- gas-phase protolysis MnCp2 + PH3 → Mn(PH2)Cp + CpH: ωB97X-D3(BJ) (remark: a ground state's spin is unsure) reaction entropy at 298 K and 1 bar 35.8 J/(mol K), zero-point contribution to the reaction enthalpy 7.5 kJ/mol
- gas-phase silylation Ti(CH3)2Cp2 + SiH4 → Ti(SiH3)(CH3)Cp2 + CH4: ωB97X-D3(BJ) reaction entropy at 298 K and 1 bar -4.9 J/(mol K), zero-point contribution to the reaction enthalpy 7.8 kJ/mol
- gas-phase reaction PtHCl(CO)2 + H2 → PtH2(CO)2 + HCl: ωB97X-D3(BJ) reaction entropy at 298 K and 1 bar 21.4 J/(mol K), zero-point contribution to the reaction enthalpy 6.3 kJ/mol
- gas-phase reaction HfCl4 + SiF(OSiH3)3 → HfCl3F + SiCl(OSiH3)3, second reactant: a molecular model of a fluoride; surface modeled: silica: ωB97X-D3(BJ) reaction entropy at 298 K and 1 bar 22.2 J/(mol K)
- TiH2F2 + AlH3 → TiH3F + AlH2F (gas-phase ligand exchange): ωB97X-D3(BJ) reaction entropy at 298 K and 1 bar 8.4 J/(mol K), zero-point contribution to the reaction enthalpy -0.3 kJ/mol
- reaction AlCl3(g) + Si2Cl6(g) → Al(SiCl3)Cl2(g) + SiCl4(g): ωB97X-D3(BJ) reaction entropy at 298 K and 1 bar 9.6 J/(mol K), zero-point contribution to the reaction enthalpy -0.1 kJ/mol
- gas-phase abstraction Rh(EtCp)(chd) + OH → Rh(cyclo[C(CHCH3)CHCHCHCH])(chd) + H2O, chd: 1,3-cyclohexadiene: ωB97X-D3(BJ) reaction entropy at 298 K and 1 bar 25.1 J/(mol K), zero-point contribution to the reaction enthalpy -4.8 kJ/mol
- gas-phase protolysis Ti(N(CH3)2)3Cp + HCOOH → Ti(N(CH3)2)2(HCOO)Cp + HN(CH3)2: ωB97X-D3(BJ) reaction entropy at 298 K and 1 bar -15.3 J/(mol K), zero-point contribution to the reaction enthalpy 5.4 kJ/mol